DFT results

Within vdW-DF3-opt1, Ag$_3$NbS$_2$TeSe [Cm] is found to have a volume of 27.7 Å³ per atom.

Within RS-DDH, AlPSiSe [P3m1] (on the lattice of AlAsSiSe) is found to have a theoretical band gap of 1.45 eV.

Within DFT (PBEsol), ScNbO$_4$ (scandium orthoniobate) [I4$_1$/a] (remark: without LO-TO splitting) is found to have a highest zone-center phonon frequency of 776 cm⁻¹.

Within MACE-MPA-0 (machine-learned potential), Rh$_4$NiAu [P4/mmm] is found to have a bulk modulus of 201 GPa.

Within DFT (PBEsol), Cs2CaCd2Se4 [C2/m] (-3% biaxial strain in the (010) plane) is found to have a theoretical smallest direct gap of 1.401 eV.

Within DFT (PBEsol), Zn$_8$AgAu [P2/m] (on the lattice of Ni8AgAu) (remark: without LO-TO splitting) is found to have a highest zone-center phonon frequency of 321 cm⁻¹.

Within r2SCAN meta-GGA, AlGaS$_2$Te [Cc] is found to have a highest zone-centre vibration of the computed cell of 443.7 cm⁻¹ and an energy of mixing from Ga2S2Te and Al2S2Te in the I41md structure of 0.692 meV/atom.

MgCd$_2$S$_3$ [Immm] was studied in DFT (PBEsol), where its theoretical band gap equals 0.59 eV.

AlB$_3$P$_4$ [Cm] (+0.8% biaxial strain in the (010) plane) was studied in CHGNet 0.3.0 (machine-learned potential), where its volume equals 13.7 Å³ per atom.

KBiSeTe [R3m] was studied in DFT (PBEsol) (remark: without LO-TO splitting), where its highest zone-center phonon frequency equals 145 cm⁻¹.

YInGa2N4 [I-4] (-2.4% biaxial strain in the (001) plane) was studied in r2SCAN meta-GGA, where its lattice constant a equals 4.773 Å, its lattice constant c equals 9.610 Å, its density equals 6.055 g/cm³, its mean distance to the nearest neighbour equals 2.019 Å, its shortest distance from In to its first shell of neighbours equals 2.167 Å and its longest distance from In to its first shell of neighbours equals 2.167 Å.

CsRbH$_4$N$_2$ [Pm] (+3% biaxial strain in the (001) plane) was studied in HSE06+BSE, where its binding energy of the lowest direct exciton equals 1.002 eV and its energy of the lowest bright exciton equals 2.400 eV.

ZrSn$_2$O$_6$ [P-31m] was studied in r2SCAN meta-GGA, where its volume equals 12.2 Å³ per atom.

Within DFT (PBEsol), AgAlSiSe$_4$ [I-4] (+1% uniaxial strain along [001]) is found to have a volume of 23.8 Å³ per atom.

Pd$_2$Cu$_2$Zn [I4/mmm] was studied in optB88-vdW, where its volume equals 13.6 Å³ per atom.

Within MACE-MPA-0 (machine-learned potential), Nb$_5$Fe [Cmmm] is found to have a volume of 17.1 Å³ per atom.